DFT results

With r2SCAN molecular dynamics, we obtain for a recoiling Al atom in aluminum nitride AlN (P63mc, no. 186) (wurtzite phase, primary knock-on atom with 4 N nearest neighbors, 192-atom simulation cell, T = 0 K, initial velocity along [-0.73 1 -0.27 -0.28], 43° from the vector to a nearest neighbor, aimed 1.0 Å wide of the N atom 3.5 Å ahead, one 88.7 eV recoil event) a recoil atom displacement after 405.9 fs of 3.22 angstrom. Calculations on a recoiling W atom in tungsten sulfide WS2 (2H polytype, 6-fold S-coordinated, 150-atom supercell at 0 K, r2SCAN+rVV10 lattice constants, recoil along [0.69 0.31 -1 -0.51], 31° from the nearest bond direction, impact parameter 1.2 Å to the S atom 2.1 Å ahead, single trajectory at a 17.2 eV recoil) with r2SCAN molecular dynamics yield a recoil atom displacement after 1057.87 fs of 2.94 angstrom. Calculations on a recoiling Ga atom in GaP (F-43m) (bonded to 4 P, 144-atom cell at 0 K, kicked along [-1 -0.72 0.65], 11° from pointing at a bonded neighbour, on a line that passes 0.5 Å from the P atom 2.3 Å ahead, one trajectory after a recoil of 17.2 eV) with r2SCAN molecular dynamics yield a recoil atom displacement after 6.24 fs of 0.43 angstrom, a recoil atom displacement after 7.96 fs of 0.54 angstrom, a recoil atom displacement after 11.64 fs of 0.75 angstrom, a recoil atom displacement after 18.08 fs of 1.03 angstrom, a recoil atom displacement after 25.59 fs of 1.23 angstrom and a recoil atom displacement after 39.18 fs of 1.52 angstrom. With r2SCAN molecular dynamics, we obtain for a recoiling C atom in SiC (P63mc, no. 186) (4H, [0.45 0.55 -1 0.12] PKA from one of the symmetry-inequivalent sites, CN = 4 (Si), 192-atom box, 0 K, E_PKA = 51.4 eV, 26° off a NN direction, impact parameter b = 0.8 Å for C at 3.0 Å downrange, single run) a recoil atom displacement after 271.04 fs of 2.61 angstrom.